First-principles data

Within r2SCAN, B1 KF is found to have a computed electronic band gap of 6.91 eV. In experiments on it, the band gap is 10.7 eV (rocksalt). InSbSe$_{2}$Te (R3m, #160) (on the lattice of BiSbSe2Te) was studied in PBE+D3(BJ), where its computed min. direct gap equals 0.974 eV. SbPO$_{5}$ (C2/c, #15) (+2.4% shear strain between [010] and [100]) was studied in optB88-vdW, where its average electron effective mass equals 0.65 m₀. Within WC, Al$_{2}$GaInN$_{4}$ (P$\bar{4}$2m, #111) is found to have a ΔH$_{f}$ of -0.80 eV/atom.